Q: What does RPBE give for RuAl (space group Pm-3m) (under a constant hydrostatic tension of 2 GPa, in tension along [111], other stresses relaxed, stress and strain counted from the hydrostatic state)?
A: The tensile Cauchy stress σ at a strain of 1% is 2.72 GPa, the tensile Cauchy stress σ at a strain of 2.5% is 6.32 GPa, the tensile Cauchy stress σ at a strain of 5% is 11.2 GPa, the tensile Cauchy stress σ at a strain of 7.5% is 14.8 GPa, the tensile Cauchy stress σ at a strain of 10% is 17.4 GPa and the tensile Cauchy stress σ at a strain of 12.5% is 19.0 GPa.

Task: estimate the r2SCAN result for Si2W (space group #139) (C11b structure, uniaxial tension along [100], all other stress components relaxed).
Answer: tensile Cauchy stress σ at a strain of 1% 4.09 GPa, tensile Cauchy stress σ at a strain of 2.5% 9.79 GPa, tensile Cauchy stress σ at a strain of 5% 18.2 GPa, tensile Cauchy stress σ at a strain of 7.5% 25.5 GPa, tensile Cauchy stress σ at a strain of 10% 31.8 GPa and tensile Cauchy stress σ at a strain of 12.5% 37.0 GPa

Q: What does RPBE give for Si (space group #227) (pulled along [100] under a steady isostatic pressure of 8 GPa, otherwise free to deform, stress and strain zeroed after pressurization)?
A: The tensile Cauchy stress σ at a strain of 15% is 21.7 GPa, the tensile Cauchy stress σ at a strain of 17.5% is 25.0 GPa and the tensile Cauchy stress σ at a strain of 20% is 27.7 GPa.

Task: estimate the r2SCAN result for AlNi (space group #221) (pulled along [100] under a steady isostatic pressure of 4 GPa, otherwise free to deform, stress and strain zeroed after pressurization).
Answer: tensile Cauchy stress σ at a strain of 1% 1.21 GPa, tensile Cauchy stress σ at a strain of 2.5% 2.67 GPa, tensile Cauchy stress σ at a strain of 5% 4.66 GPa, tensile Cauchy stress σ at a strain of 7.5% 6.43 GPa, tensile Cauchy stress σ at a strain of 10% 7.59 GPa and tensile Cauchy stress σ at a strain of 12.5% 8.70 GPa

Task: estimate the PBEsol result for Mo (space group #229) (pulled along [100] under a steady isostatic pressure of 8 GPa, otherwise free to deform, stress and strain zeroed after pressurization).
Answer: tensile Cauchy stress σ at a strain of 1% 4.36 GPa, tensile Cauchy stress σ at a strain of 2.5% 10.4 GPa, tensile Cauchy stress σ at a strain of 5% 18.9 GPa, tensile Cauchy stress σ at a strain of 7.5% 25.7 GPa, tensile Cauchy stress σ at a strain of 10% 30.4 GPa and tensile Cauchy stress σ at a strain of 11.2% 31.7 GPa

Q: What does PBEsol give for C (space group #227) (pulled along [100] under a steady isostatic pressure of 8 GPa, otherwise free to deform, stress and strain zeroed after pressurization)?
A: The tensile Cauchy stress σ at a strain of 15% is 139.0 GPa, the tensile Cauchy stress σ at a strain of 17.5% is 156.6 GPa, the tensile Cauchy stress σ at a strain of 20% is 172.4 GPa, the tensile Cauchy stress σ at a strain of 22.5% is 186.0 GPa, the tensile Cauchy stress σ at a strain of 25% is 198.0 GPa and the tensile Cauchy stress σ at a strain of 27.5% is 208.3 GPa.

Task: estimate the RPBE result for MoSi2 (space group #139) (C11b phase, tensile loading in the [001] direction with the other stresses relaxed, hydrostatic pressure fixed at 8 GPa, stress and strain measured from the hydrostatically loaded state).
Answer: tensile Cauchy stress σ at a strain of 1% 4.88 GPa, tensile Cauchy stress σ at a strain of 2.5% 11.5 GPa, tensile Cauchy stress σ at a strain of 5% 20.5 GPa, tensile Cauchy stress σ at a strain of 7.5% 27.3 GPa and tensile Cauchy stress σ at a strain of 10% 32.3 GPa

Q: What does RPBE give for Ga2O3 (space group #12) (β-Ga2O3 structure, b < c < a, β = 104°, uniaxial strain perpendicular to (100), in-plane lattice parameters fixed) (remark: past the first instability in r2SCAN)?
A: The tensile Cauchy stress σ at a strain of 9% is 7.43 GPa.

Q: What does RPBE give for InP (space group F-43m) (under a constant hydrostatic pressure of 4 GPa, in tension along [111], other stresses relaxed, stress and strain counted from the hydrostatic state)?
A: The tensile Cauchy stress σ at a strain of 1% is 1.06 GPa, the tensile Cauchy stress σ at a strain of 2.5% is 2.65 GPa, the tensile Cauchy stress σ at a strain of 5% is 5.25 GPa, the tensile Cauchy stress σ at a strain of 7.5% is 7.73 GPa, the tensile Cauchy stress σ at a strain of 10% is 9.95 GPa and the tensile Cauchy stress σ at a strain of 12.5% is 11.8 GPa.

Q: What does PBEsol give for Ru (space group #225) (under uniaxial tension along [100], all other stress components relaxed) (remark: past the first instability in r2SCAN)?
A: The tensile Cauchy stress σ at a strain of 22.5% is 51.6 GPa, the tensile Cauchy stress σ at a strain of 25% is 51.5 GPa, the tensile Cauchy stress σ at a strain of 27.5% is 51.2 GPa, the tensile Cauchy stress σ at a strain of 30% is 50.8 GPa and the tensile Cauchy stress σ at a strain of 32.5% is 49.3 GPa.

Q: What does RPBE give for O3SrTi (space group #221) (cubic perovskite structure, in tension along [111], other stresses relaxed) (remark: in r2SCAN the structure is unstable, or nearly so, even before it's strained)?
A: The tensile Cauchy stress σ at a strain of 15% is 29.9 GPa, the tensile Cauchy stress σ at a strain of 17.5% is 33.4 GPa, the tensile Cauchy stress σ at a strain of 20% is 36.6 GPa, the tensile Cauchy stress σ at a strain of 22.5% is 39.4 GPa, the tensile Cauchy stress σ at a strain of 25% is 41.9 GPa and the tensile Cauchy stress σ at a strain of 27.5% is 44.0 GPa.

Task: estimate the RPBE result for Ge (space group #227) (pulled along [100] under a steady isostatic pressure of 8 GPa, otherwise free to deform, stress and strain zeroed after pressurization).
Answer: tensile Cauchy stress σ at a strain of 1% 1.00 GPa, tensile Cauchy stress σ at a strain of 2.5% 2.51 GPa, tensile Cauchy stress σ at a strain of 5% 5.11 GPa, tensile Cauchy stress σ at a strain of 7.5% 7.59 GPa, tensile Cauchy stress σ at a strain of 10% 10.1 GPa and tensile Cauchy stress σ at a strain of 12.5% 12.3 GPa

Task: estimate the r2SCAN result for a periodically ordered alloy containing 1 Ca_Al per 8 Al lattice sites in AlN (space group #186) (wurtzite structure, neutral Al7CaN8 cell of symmetry Cm, in tension along [0001], other stresses relaxed) (remark: the cell distorts with no load, and only one orientation of that was followed).
Answer: tensile Cauchy stress σ at a strain of 1% 2.95 GPa, tensile Cauchy stress σ at a strain of 2.5% 7.44 GPa, tensile Cauchy stress σ at a strain of 5% 14.8 GPa, tensile Cauchy stress σ at a strain of 7.5% 21.6 GPa, tensile Cauchy stress σ at a strain of 10% 27.4 GPa and tensile Cauchy stress σ at a strain of 11.7% 29.8 GPa

Q: What does PBEsol give for Fe (space group #229) (under uniaxial tension along [111], all other stress components relaxed) (remark: functionals differ widely for this metal; past the first instability in PBEsol)?
A: The tensile Cauchy stress σ at a strain of 25% is 32.1 GPa, the tensile Cauchy stress σ at a strain of 27.5% is 32.6 GPa, the tensile Cauchy stress σ at a strain of 30% is 32.8 GPa, the tensile Cauchy stress σ at a strain of 32.5% is 32.6 GPa and the tensile Cauchy stress σ at a strain of 35% is 32.1 GPa.

Task: estimate the RPBE result for Ta (space group #229) (under uniaxial tension along [100], all other stress components relaxed).
Answer: tensile Cauchy stress σ at a strain of 15% 12.2 GPa, tensile Cauchy stress σ at a strain of 16.6% 12.4 GPa, tensile Cauchy stress σ at a strain of 17.5% 12.3 GPa, tensile Cauchy stress σ at a strain of 18.1% 12.1 GPa, tensile Cauchy stress σ at a strain of 18.8% 11.7 GPa and tensile Cauchy stress σ at a strain of 20% 10.9 GPa

Q: What does PBEsol give for Ti (space group P63/mmc) (in tension along [0001], other stresses relaxed) (remark: in r2SCAN the structure is unstable, or nearly so, even before it's strained; sensitive to the electronic smearing)?
A: The tensile Cauchy stress σ at a strain of 1% is 1.48 GPa, the tensile Cauchy stress σ at a strain of 2.5% is 3.59 GPa, the tensile Cauchy stress σ at a strain of 5% is 6.78 GPa, the tensile Cauchy stress σ at a strain of 7.5% is 9.60 GPa, the tensile Cauchy stress σ at a strain of 10% is 12.0 GPa and the tensile Cauchy stress σ at a strain of 12.5% is 13.1 GPa.

Q: What does r2SCAN give for TaN (space group P-6m2) (WC-type structure, in tension along [10-11], other stresses relaxed)?
A: The tensile Cauchy stress σ at a strain of 1% is 5.71 GPa, the tensile Cauchy stress σ at a strain of 2.5% is 13.7 GPa, the tensile Cauchy stress σ at a strain of 5% is 25.1 GPa, the tensile Cauchy stress σ at a strain of 7.5% is 33.2 GPa, the tensile Cauchy stress σ at a strain of 10% is 38.0 GPa and the tensile Cauchy stress σ at a strain of 11.7% is 38.8 GPa.

Q: What does r2SCAN give for LiO3Ta (space group #161) (LiNbO3-type, uniaxial tension along [10-1-1], other stress components relaxed)?
A: The tensile Cauchy stress σ at a strain of 10% is 10.5 GPa and the tensile Cauchy stress σ at a strain of 12.5% is 9.21 GPa.

Q: What does RPBE give for W (space group #229) (uniaxial deformation normal to the (111) planes, Poisson effect suppressed)?
A: The tensile Cauchy stress σ at a strain of 1.2% is 5.54 GPa, the tensile Cauchy stress σ at a strain of 3% is 12.7 GPa, the tensile Cauchy stress σ at a strain of 6% is 22.3 GPa, the tensile Cauchy stress σ at a strain of 9% is 29.8 GPa, the tensile Cauchy stress σ at a strain of 12% is 35.1 GPa and the tensile Cauchy stress σ at a strain of 15% is 39.0 GPa.

Q: What does rev-vdW-DF2 give for MoS2 (space group #194) (2H polytype, [2-1-10] uniaxial tension, all other stress components zero) (remark: the structure may change to another form before the highest stress)?
A: The tensile Cauchy stress σ at a strain of 16.9% is 16.2 GPa, the tensile Cauchy stress σ at a strain of 17.2% is 16.3 GPa, the tensile Cauchy stress σ at a strain of 17.5% is 16.2 GPa, the tensile Cauchy stress σ at a strain of 17.8% is 16.3 GPa, the tensile Cauchy stress σ at a strain of 18.1% is 16.4 GPa and the tensile Cauchy stress σ at a strain of 18.4% is 16.5 GPa.

Q: What does r2SCAN give for Al (space group #225) (relaxed [111] tensile loading at a fixed hydrostatic pressure of −2 GPa, stress and strain measured from equilibrium at that pressure)?
A: The tensile Cauchy stress σ at a strain of 1% is 1.06 GPa, the tensile Cauchy stress σ at a strain of 2.5% is 2.49 GPa, the tensile Cauchy stress σ at a strain of 5% is 4.57 GPa, the tensile Cauchy stress σ at a strain of 7.5% is 6.33 GPa, the tensile Cauchy stress σ at a strain of 10% is 7.75 GPa and the tensile Cauchy stress σ at a strain of 12.5% is 8.85 GPa.

Q: What does r2SCAN give for AsGa (space group #216) (pulled along [111] under a steady isostatic pressure of 8 GPa, otherwise free to deform, stress and strain zeroed after pressurization)?
A: The tensile Cauchy stress σ at a strain of 25% is 21.5 GPa.

Task: estimate the RPBE result for Ag (space group Fm-3m) (in tension along [110], other stresses relaxed).
Answer: tensile Cauchy stress σ at a strain of 10% 1.99 GPa

Q: What does RPBE give for NbN (space group Fm-3m) (in tension along [110], other stresses relaxed) (remark: in r2SCAN the structure is unstable, or nearly so, even before it's strained)?
A: The tensile Cauchy stress σ at a strain of 1% is 2.17 GPa, the tensile Cauchy stress σ at a strain of 2.5% is 5.80 GPa, the tensile Cauchy stress σ at a strain of 5% is 10.3 GPa, the tensile Cauchy stress σ at a strain of 6.2% is 12.0 GPa, the tensile Cauchy stress σ at a strain of 6.9% is 12.3 GPa and the tensile Cauchy stress σ at a strain of 7.5% is 12.2 GPa.

Task: estimate the r2SCAN result for Ir (space group Fm-3m) (in uniaxial strain normal to (100), lateral lattice held) (remark: past the first instability in r2SCAN).
Answer: tensile Cauchy stress σ at a strain of 30% 56.9 GPa

Q: What does RPBE give for Rh (space group #225) (pulled along [111] under a steady isostatic pressure of 8 GPa, otherwise free to deform, stress and strain zeroed after pressurization) (remark: past the first instability in r2SCAN)?
A: The tensile Cauchy stress σ at a strain of 25% is 41.1 GPa and the tensile Cauchy stress σ at a strain of 27.5% is 40.2 GPa.

Task: estimate the RPBE result for a periodically ordered alloy containing 1 Al_Ga per 4 Ga lattice sites in GaN (space group #186) (wurtzite phase, neutral Ga3AlN4 cell with P3m1 symmetry, Al ordered in complete (0001) layers, under uniaxial tensile stress along [0001]).
Answer: tensile Cauchy stress σ at a strain of 1% 3.16 GPa, tensile Cauchy stress σ at a strain of 2.5% 7.82 GPa, tensile Cauchy stress σ at a strain of 5% 15.1 GPa, tensile Cauchy stress σ at a strain of 7.5% 21.4 GPa, tensile Cauchy stress σ at a strain of 10% 26.1 GPa and tensile Cauchy stress σ at a strain of 12.5% 28.1 GPa

Q: What does r2SCAN give for CoSi2 (space group #225) (fluorite lattice, [100] tensile loading under constant 4 GPa hydrostatic confinement, all other strains free to relax, stress and strain as increments from the hydrostatic preload) (remark: run without spin, though a magnetic state lies lower at the highest stress; past the first instability in r2SCAN)?
A: The tensile Cauchy stress σ at a strain of 45% is 44.0 GPa, the tensile Cauchy stress σ at a strain of 47.5% is 45.0 GPa, the tensile Cauchy stress σ at a strain of 50% is 45.8 GPa, the tensile Cauchy stress σ at a strain of 52.5% is 46.4 GPa, the tensile Cauchy stress σ at a strain of 55% is 46.8 GPa and the tensile Cauchy stress σ at a strain of 57.5% is 47.0 GPa.

Task: estimate the r2SCAN result for NiSi (space group #62) (MnP structure with b < a < c, under uniaxial tensile stress in the [011] direction) (remark: the structure may change to another form before the highest stress; not well converged with the k-mesh, so an early peak may not be real; past the peak, where the crystal may have given way).
Answer: tensile Cauchy stress σ at a strain of 19.7% 16.5 GPa

Q: What does RPBE give for Al2O3 (space group #167) (corundum lattice, loaded perpendicular to (0001) at constant lateral cell dimensions)?
A: The tensile Cauchy stress σ at a strain of 1.2% is 5.22 GPa, the tensile Cauchy stress σ at a strain of 3% is 12.6 GPa, the tensile Cauchy stress σ at a strain of 6% is 23.9 GPa, the tensile Cauchy stress σ at a strain of 9% is 34.0 GPa and the tensile Cauchy stress σ at a strain of 12% is 42.7 GPa.

Task: estimate the RPBE result for Pt2Si (space group #139) (under uniaxial tension along [110], all other stress components relaxed).
Answer: tensile Cauchy stress σ at a strain of 1% 2.85 GPa, tensile Cauchy stress σ at a strain of 1.38% 3.90 GPa, tensile Cauchy stress σ at a strain of 1.75% 4.77 GPa, tensile Cauchy stress σ at a strain of 2.1% 5.16 GPa, tensile Cauchy stress σ at a strain of 2.3% 5.10 GPa and tensile Cauchy stress σ at a strain of 2.5% 4.72 GPa

Q: What does r2SCAN give for TiN (space group Fm-3m) (in tension along [211], other stresses relaxed)?
A: The tensile Cauchy stress σ at a strain of 1% is 4.76 GPa, the tensile Cauchy stress σ at a strain of 2.5% is 11.5 GPa, the tensile Cauchy stress σ at a strain of 5% is 21.4 GPa, the tensile Cauchy stress σ at a strain of 7.5% is 29.7 GPa, the tensile Cauchy stress σ at a strain of 10% is 36.1 GPa and the tensile Cauchy stress σ at a strain of 12.5% is 40.0 GPa.